Simulation summary

Compound, Space group, Case, Method, Result, experimental value
NbHf2VC4, Pmmm, -3% (001) biaxial strain, r²SCAN, mean density of states in a window of roughly ±0.2 eV centred on E_F 0.329 states/eV per atom; average in-plane stress (tensile positive) -20.32 GPa, -
L10 NiFe, P4/mmm, "+3% biaxial strain in the (110) plane, other dimensions held", LDA, total magnetic moment per atom 1.51 Bohr magnetons per atom, "unstrained Fe0.5Ni0.5 (alloy, Fm-3m): saturation moment per atom 1.56 μB (single crystal, 300 K, disordered, volume magnetization)"